ωB97M-V/SMD//B3LYP-D4 run on the aqueous cleavage of the Si-H bond of Si(OSiH3)3-H (a cluster model of silicon's native oxide) by H2F3⁻, 3 further explicit waters, etchant at 1 mol/L, associative path (remark: this method missed its lab check; the change with temperature is unreliable; B3LYP-D4 and ωB97M-V disagree, so the saddle may be misplaced) finished: activation free energy at 80 °C (largest rise from the reactants or any earlier minimum) = 89.9 kJ/mol, lg(k/s⁻¹) per bond from Eyring theory at 80 °C and c(etchant) = 1 mol/L = -0.4